Computed values

(101) surface of α-cristobalite SiO2 with 4.9 Q³ silanols/nm², band of the C-C stretch of CH bonded to two C and Mg (the lower in wavenumber of 2 such; one mode per cell) at the reacting site after the step O-SiMe3* + MgCp2 → O-Mg(C5H5)* + Si(C5H5)Me3 (earlier: SiMe3(NMe2) binds at O-H and loses NMe2 as HNMe2), 1.6 nm² cell by r²SCAN+rVV10 (remark: such values missed their lab check in r2SCAN+rVV10; the product may have lower forms) => harmonic wavenumber 1138 cm-1, harmonic wavenumber with D in place of H 1081 cm-1